Computed values

crystal	symmetry	system	method	remark	DOS within ~0.2 eV of E_F [states/eV per atom]
NbO6Pb2Ti	P4/mmm	+1.2% biaxial strain in the (110) plane	GGA-PBEsol	doubtful: the k-mesh, or the interpolation on it, may be too coarse	0.237
ordered Sn0.5Ge0.5	P6_3mc	-	GGA-PBE	doubtful	0.035